| compound | method | remark | push-out rate per path for descending the step at 25 °C [s⁻¹] | push-out rate per path for descending the step at 100 °C [s⁻¹] | push-out rate per path for descending the step at 250 °C [s⁻¹] | push-out rate per path for descending the step at 400 °C [s⁻¹] |
|---|---|---|---|---|---|---|
| a single Cu adatom at a close-packed step of Pt(100) | transition-state theory on PBEsol with r2SCAN+rVV10's prefactor | the same calculation in r2SCAN+rVV10 missed its lab check on barriers; the prefactor is assumed, and may be tenfold off | 7.8e-10 | 1.8e-05 | 1.7 | 950 |